Simulation summary

PBEsol+DMFT gives RhPtPd2Ga2 [Pmc21] a largest persistent d-electron local moment in the paramagnet of 0.090 μB, a maximum equal-time d-shell moment of 1.211 μB and a quasiparticle mass enhancement 1/Z of 1.087.